Calculated properties

X1-La2SiO5(010) on top of cubic TaC(100) by r2SCAN+rVV10 (remark: this method missed its lab check) => optical dielectric constant of the film along the surface normal 3.66
cubic SrF2(111) on top of ML HfS2 by r2SCAN+rVV10 (remark: this method missed its lab check) => optical dielectric constant of the film along the surface normal 2.18
hexagonal Si3N4(0001) on top of fcc Ni(111) by r2SCAN+rVV10 (remark: this method missed its lab check) => optical dielectric constant of the film along the surface normal 4.11
P42/nmc ZrO2(101) on P-6m2 WN(0001) by r2SCAN+rVV10 (remark: this method missed its lab check) => optical dielectric constant of the film along the surface normal 5.12
zircon-type HfSiO4(101) on top of ML MoS2 by r2SCAN+rVV10 (remark: this method missed its lab check) => optical dielectric constant of the film along the surface normal 3.77
P41212 SiO2(101) on monolayer SnS2, which rearranged by r2SCAN+rVV10 (remark: this method missed its lab check) => optical dielectric constant of the film along the surface normal 2.25
cubic HfO2(110) on top of fcc Ni(110) by r2SCAN+rVV10 (remark: this method missed its lab check) => optical dielectric constant of the film along the surface normal 4.93
Fd-3m La2Hf2O7(110) on Im-3m Mo(110) by r2SCAN+rVV10 (remark: this method missed its lab check) => optical dielectric constant of the film along the surface normal 4.34
trigonal La2O3(0001) on top of β-Mo2N(101) by r2SCAN+rVV10 (remark: this method missed its lab check) => optical dielectric constant of the film along the surface normal 4.42
cubic LaAlO3(110) (distorted by relaxation) on top of bcc W(110) by r2SCAN+rVV10 (remark: this method missed its lab check) => optical dielectric constant of the film along the surface normal 4.45
cubic ZrO2(110) (distorted by relaxation) on top of rutile RuO2(100) by r2SCAN+rVV10 (remark: this method missed its lab check) => optical dielectric constant of the film along the surface normal 5.25
R-3c Al2O3(0001) on Fm-3m Al(111) by r2SCAN+rVV10 (remark: this method missed its lab check) => optical dielectric constant of the film along the surface normal 3.09
P41212 TeO2(110) on Fm-3m CoSi2(111), which rearranged by r2SCAN+rVV10 (remark: this method missed its lab check) => optical dielectric constant of the film along the surface normal 5.02
trigonal Mg(OH)2(0001) on top of rutile RuO2(101) by r2SCAN+rVV10 (remark: this method missed its lab check) => optical dielectric constant of the film along the surface normal 2.56
monoclinic HfZrO4(001) on top of bcc Mo(100) by r2SCAN+rVV10 (remark: this method missed its lab check) => optical dielectric constant of the film along the surface normal 4.78
cubic La2Hf2O7(110) on top of fcc Pd(110) by r2SCAN+rVV10 (remark: this method missed its lab check) => optical dielectric constant of the film along the surface normal 4.33